Computed values

* bare W(110) surface, tetraisopropoxohafnium adsorbed on a full inhibitor layer of acetic acid (bound by AcOH → C2H3O2* + ½ H2; 7.4 per nm²), less one molecule per cell,, slab cell with a surface area of 1.48 nm²: optB88-vdW//r²SCAN+rVV10 (remark: not checked against measurements) molecular adsorption energy, E(surface + molecule) − E(surface) − E(molecule) -1.02 eV
* a-Si3N4 with an areal density of 4.3 per nm² for NH2 and 4.3 per nm² for NH, trihydrido(trimethylamine)aluminium adsorbed, slab cell with a surface area of 1.16 nm²: r²SCAN+rVV10 (remark: not checked against measurements; one patch of a glass that a learned potential made; the slab has a lower form) molecular adsorption energy, E(surface + molecule) − E(surface) − E(molecule) -1.09 eV
* a-Al2O3 (7.2 OH/nm²), MoO2Cl2 adsorbed on a full inhibitor layer of chlorotrimethylsilane (bound by SiMe3Cl + H* → SiC3H9* + HCl; 2.7 per nm²), less one molecule per cell,, slab cell with a surface area of 1.11 nm²: r²SCAN+rVV10 (remark: not checked against measurements; one patch of a glass that a learned potential made; the slab has a lower form) molecular adsorption energy, E(surface + molecule) − E(surface) − E(molecule) -1.19 eV
* bare Cu(111) surface, HfI4 adsorbed on a full inhibitor layer of butanethiol (bound by BuSH → C4H9S* + ½ H2; 6.1 per nm²), slab cell with a surface area of 1.48 nm²: r²SCAN+rVV10 (remark: not checked against measurements) molecular adsorption energy, E(surface + molecule) − E(surface) − E(molecule) -0.39 eV
* bare TiN(100), RuO4 adsorbed on a full inhibitor layer of butylphosphonic acid (bound by BuPO3H2 → PC4H10O3* + ½ H2; 5.6 per nm²), 1.78 nm² cell: rev-vdW-DF2//r²SCAN+rVV10 (remark: not checked against measurements; its electronic state is in doubt; the adsorbed precursor is ionized, so this holds only at about one per cell) molecular adsorption energy, E(surface + molecule) − E(surface) − E(molecule) -0.66 eV
* methylated amorphous SiO2 (a model of SiOCH), with 2.8 Si-CH3 and 1.4 OH per nm², GeCl4 adsorbed, 1.45 nm² cell: optB88-vdW//r²SCAN+rVV10 (remark: not checked against measurements; one patch of a glass that a learned potential made; the slab may have a lower form) molecular adsorption energy, E(surface + molecule) − E(surface) − E(molecule) -0.63 eV
* hydroxylated ZrO2(-111) in the monoclinic phase, with 4.5 bridging OH/nm², bis(ethylcyclopentadienyl)ruthenium adsorbed on a full inhibitor layer of ethanol (bound by EtOH + OH* → C2H5O* + H2O; 4.5 per nm²), less one molecule per cell,, slab cell with a surface area of 1.33 nm²: rev-vdW-DF2//r²SCAN+rVV10 (remark: not checked against measurements) molecular adsorption energy, E(surface + molecule) − E(surface) − E(molecule) -0.73 eV
* bare Mo(110) surface, Mo(CO)6 adsorbed on a full inhibitor layer of 1-hexyne (bound by BuCCH → C6H9* + ½ H2; 5.9 per nm²), slab cell with a surface area of 1.54 nm²: rev-vdW-DF2//r²SCAN+rVV10 (remark: not checked against measurements) molecular adsorption energy, E(surface + molecule) − E(surface) − E(molecule) -0.27 eV
* Si(100)(2×1) saturated with one NH2/H pair per dimer (all NH2 on one side of the row), aniline adsorbed, slab cell with a surface area of 1.18 nm²: optB88-vdW//r²SCAN+rVV10 (remark: not checked against measurements) molecular adsorption energy, E(surface + molecule) − E(surface) − E(molecule) -0.76 eV
* AlN(0001) fully covered by NH2 and NH3 in a 3:1 ratio, one per top Al site, aniline adsorbed, slab cell with a surface area of 1.00 nm²: HSE06-D3(BJ)//r²SCAN+rVV10 (remark: not checked against measurements; the polar slab has an unscreened field) molecular adsorption energy, E(surface + molecule) − E(surface) − E(molecule) -0.65 eV
* bare Ru(0001) surface, AlCl3 adsorbed on a full inhibitor layer of butanethiol (bound by BuSH → C4H9S* + ½ H2; 5.7 per nm²), less one molecule per cell,, slab cell with a surface area of 1.57 nm²: r²SCAN+rVV10 (remark: not checked against measurements) molecular adsorption energy, E(surface + molecule) − E(surface) − E(molecule) -2.21 eV
* a-Ta2O5 (4.7 OH/nm²), H2O adsorbed on a full inhibitor layer of acetic acid (bound by AcOH + OH* → C2H3O2* + H2O; 3.9 per nm²), slab cell with a surface area of 1.27 nm²: ωB97M-V//r²SCAN+rVV10 (remark: r2SCAN+rVV10 missed its lab check on layers' densities and losses; includes a rearrangement of the surface; one patch of a glass that a learned potential made; the reference surface relaxed to a lower form; the slab has a lower form) molecular adsorption energy, E(surface + molecule) − E(surface) − E(molecule) -1.02 eV
* amorphous WO3 with 4.1 OH/nm² (model of the native oxide on W), tricarbonyl(trimethylenemethane)ruthenium adsorbed on a full inhibitor layer of acetic acid (bound by AcOH + OH* → C2H3O2* + H2O; 3.4 per nm²), slab cell with a surface area of 1.46 nm²: HSE06-D3(BJ)//r²SCAN+rVV10 (remark: not checked against measurements; one patch of a glass that a learned potential made) molecular adsorption energy, E(surface + molecule) − E(surface) − E(molecule) -0.87 eV
* a-TiO2 (4.1 OH/nm²), MoO2Cl2 adsorbed on a full inhibitor layer of ethanol (bound by EtOH + OH* → C2H5O* + H2O; 4.1 per nm²), less one molecule per cell,, slab cell with a surface area of 1.46 nm²: HSE06-D3(BJ)//r²SCAN+rVV10 (remark: not checked against measurements; one patch of a glass that a learned potential made) molecular adsorption energy, E(surface + molecule) − E(surface) − E(molecule) -1.52 eV
* a-HfO2 (6.7 OH/nm²), (cyclopentadienyl)tris(dimethylamido)hafnium adsorbed on a full inhibitor layer of pivalic acid (bound by tBuCOOH + OH* → C5H9O2* + H2O; 3.3 per nm²), slab cell with a surface area of 1.19 nm²: optB88-vdW//r²SCAN+rVV10 (remark: not checked against measurements; one patch of a glass that a learned potential made) molecular adsorption energy, E(surface + molecule) − E(surface) − E(molecule) -0.94 eV
* bare Co(0001) surface, MoO2Cl2 adsorbed on a full inhibitor layer of ethanol (bound by EtOH → C2H5O* + ½ H2; 5.4 per nm²), less one molecule per cell,, slab cell with a surface area of 1.47 nm²: optB88-vdW//r²SCAN+rVV10 (remark: not checked against measurements; the reference layer relaxed to a lower form) molecular adsorption energy, E(surface + molecule) − E(surface) − E(molecule) -2.04 eV